DFT results

formula & symmetry & system & method & remark & ΔE$_{ads}$ of CO at the RPA level [eV] \\
\hline
Pt$_3$Ag & R$\bar{3}$m, no. 166 & (0001) surface plane & RPA, on RPBE's structures & - & -1.23 \\
Rh6InAl4Sn & Amm2 & (001) surface & RPA, on RPBE's structures & - & -1.01 \\
Ta$_2$NbN$_3$ & P$\bar{6}$, no. 174 & (10$\bar{1}$1) surface plane & RPA, on RPBE's structures & - & -1.22 \\
ordered NiGa$_{0.5}$Al$_{0.5}$ & Fm$\bar{3}$m, no. 225 & (1 1 0) surface plane, sites: 2 & RPA, on RPBE's structures & - & -0.80 \\
epsilon-tantalum mononitride & P$\bar{6}$2m, no. 189 & (10$\bar{1}$1) surface plane, sites: 2 & RPA, on RPBE's structures & - & -1.30 \\
NbZnGa2 & I4/mmm & (101) surface, sites: 2 & RPA, on RPBE's structures & - & -1.35 \\
chalcopyrite copper indium disulfide & - & (1 1 0) surface plane, sites: 1 & the study of adsorption in the RPA (on RPBE's orbitals and r2SCAN+rVV10's structures) & - & -0.42 \\
Zr5Ir3Au7 & Cmcm & (001) surface & RPA, on RPBE's structures & - & -1.67 \\
ZnBeTe$_2$ & R3m, no. 160 & (11$\bar{2}$0) surface plane, sites: 1 & RPA, on RPBE's structures & relaxed again to a volume 11% larger than its try's & -0.41 \\